Simulation summary

r²SCAN gives Ba4SrB3N6 [Im-3m] a V_zz(Ba) of -2.93 ×10²¹ V/m², an EFG asymmetry (Ba) of 0.00, an absolute value of eQV_zz/h at the barium nucleus of 16.7 MHz, a position of the highest-frequency peak in the barium NQR spectrum of 8.37 MHz, a V_zz(Sr) of 0.00 ×10²¹ V/m² and a V_zz(B) of -3.38 ×10²¹ V/m².
r2SCAN+rVV10 gives LiPbInBr4 [P2_1/m] a V_zz(In) of 3.55 ×10²¹ V/m², an EFG asymmetry (In) of 0.83, an absolute value of eQV_zz/h at the indium nucleus of 66.3 MHz and a position of the highest-frequency peak in the indium NQR spectrum of 10.4 MHz.
r²SCAN predicts that MgPd3O6 [Cmmm] has a V_zz(Mg) of 2.11 ×10²¹ V/m², an EFG asymmetry (Mg) of 0.41, an absolute value of eQV_zz/h at the magnesium nucleus of 10.2 MHz and a position of the highest-frequency peak in the magnesium NQR spectrum of 2.95 MHz.
r²SCAN predicts that Ti2MnFe3 [R-3m] has a V_zz(Ti) of 0.73 ×10²¹ V/m², an EFG asymmetry (Ti) of 0.00, an absolute value of eQV_zz/h at the titanium nucleus of 4.38 MHz, a position of the highest-frequency peak in the titanium NQR spectrum of 0.938 MHz, a V_zz(Mn) of -5.82 ×10²¹ V/m² and an EFG asymmetry (Mn) of 0.00.
r²SCAN predicts that Na2TiWO6 [P4mm] has a V_zz(Na) of -0.35 ×10²¹ V/m², an EFG asymmetry (Na) of 0.22, an absolute value of eQV_zz/h at the sodium nucleus of 0.875 MHz, a position of the highest-frequency peak in the sodium NQR spectrum of 0.441 MHz, a V_zz(Ti) of -2.27 ×10²¹ V/m² and an EFG asymmetry (Ti) of 0.00.
r²SCAN gives NiCoVS4 [Imma] a V_zz(Ni) of -0.67 ×10²¹ V/m², an EFG asymmetry (Ni) of 0.20, an absolute value of eQV_zz/h at the nickel nucleus of 2.64 MHz, a position of the highest-frequency peak in the nickel NQR spectrum of 1.33 MHz, a V_zz(Co) of -2.26 ×10²¹ V/m² and an EFG asymmetry (Co) of 0.79.
r2SCAN+U predicts that RbMnCrF6 [P312] has a V_zz(F) of 7.04 ×10²¹ V/m² and an EFG asymmetry (F) of 0.65.
r2SCAN+rVV10 predicts that NaBaLaCl6 [P-31c] has a V_zz(Cl) of 2.59 ×10²¹ V/m², an EFG asymmetry (Cl) of 0.95, an absolute value of eQV_zz/h at the chlorine nucleus of 5.11 MHz and a position of the highest-frequency peak in the chlorine NQR spectrum of 2.92 MHz.